According to r2SCAN, Ba2AgTeO6 (I4/m) has an average spin moment per Ag atom including induced moments of 1 Bohr magnetons.
According to r²SCAN+U, TiMo(PO4)3 (R3c) has an average spin moment per Mo atom including induced moments of 1 Bohr magnetons.
At the r²SCAN+U level, gillespite-type BaCrSi4O10 shows an average spin moment per Cr atom including induced moments of 4 Bohr magnetons.
According to r2SCAN, the zirconium manganese antimonide ZrMnSb2 (C2/m) has an average spin moment per Mn atom including induced moments of 3.82 Bohr magnetons.
At the r2SCAN level, Ag2RuF6 (P4/mnc) shows an average spin moment per Ru atom including induced moments of 2 Bohr magnetons.
According to r2SCAN, the bismuth copper oxide BiCu2O4 (I4_1/a) (remark: With all its spins parallel, the crystal lies 47 meV per spin above this order in r2SCAN, which is far more than in the model. So its spins don't follow the model, and none of these values can be relied on) has an average spin moment per Cu atom including induced moments of 0.91 Bohr magnetons.
According to r²SCAN+rVV10, the barium lanthanum nickel telluride BaLaNiTe3 (Cmcm) has an average spin moment per Ni atom including induced moments of 1 Bohr magnetons.
According to r²SCAN+U+rVV10, KNaWCl6 (P-31c) has an average spin moment per W atom including induced moments of 2 Bohr magnetons.
According to r2SCAN, the gadolinium lutetium sulfide GdLu3S6 (P2_1/m) has an average spin moment per Gd atom including induced moments of 7 Bohr magnetons.
According to r²SCAN+U, the Eu-Cd-Sn compound EuCdSn (P6_3mc) has an average spin moment per Eu atom including induced moments of 7.01 Bohr magnetons.
According to r²SCAN+U, the barium hafnium molybdenum oxide Ba3Hf2MoO9 (C2/m) has an average spin moment per Mo atom including induced moments of 2 Bohr magnetons.
At the r²SCAN+rVV10 level, LiCrP2S6 (C2/c) shows an average spin moment per Cr atom including induced moments of 3 Bohr magnetons.
According to r²SCAN+U+rVV10, the cesium chromium chloride CsCrCl3 (C2/c) has an average spin moment per Cr atom including induced moments of 4 Bohr magnetons.
According to r²SCAN+U, the cobalt rhodium titanium oxide CoRh2TiO6 (R3) has an average spin moment per Co atom including induced moments of 3 Bohr magnetons.
At the r2SCAN level, the yttrium scandium osmium oxide YScOsO6 (P-31c) shows an average spin moment per Os atom including induced moments of 1.98 Bohr magnetons.
At the r2SCAN level, Tl2NiRh3F12 (R-3m) shows an average spin moment per Ni atom including induced moments of 1 Bohr magnetons.
At the r²SCAN+rVV10 level, K2TcBr4Cl2 (C2/m) shows an average spin moment per Tc atom including induced moments of 3 Bohr magnetons.
At the r2SCAN level, the hafnium chromium arsenide HfCrAs (P-62m) shows an average spin moment per Cr atom including induced moments of 2.5 Bohr magnetons.
According to r2SCAN, VCrB (Cmcm) (remark: With all its spins parallel, the crystal lies 55 meV per spin above this order in r2SCAN, which is far less than in the model. So its spins don't follow the model, and none of these values can be relied on) has an average spin moment per V atom including induced moments of 0.62 Bohr magnetons and an average spin moment per Cr atom including induced moments of 1.76 Bohr magnetons.
According to r²SCAN+U, the magnesium cobalt oxide MgCoO3 (P-1) has an average spin moment per Co atom including induced moments of 1 Bohr magnetons.
At the r2SCAN level, Sr2OsO5(OH) (P1) shows an average spin moment per Os atom including induced moments of 1 Bohr magnetons.
According to r2SCAN, the vanadium manganese boride V2MnB2 (Immm) (remark: With all its spins parallel, the crystal lies 18 meV per spin above this order in r2SCAN, which is far less than in the model. So its spins don't follow the model, and none of these values can be relied on) has an average spin moment per V atom including induced moments of 0.34 Bohr magnetons and an average spin moment per Mn atom including induced moments of 1.82 Bohr magnetons.
At the r2SCAN level, the sodium calcium ruthenium oxide NaCa3RuO6 (R-3c) shows an average spin moment per Ru atom including induced moments of 2.93 Bohr magnetons.
At the r²SCAN+U level, KCu2H3P2O8F2 (C2/m) shows an average spin moment per Cu atom including induced moments of 1 Bohr magnetons.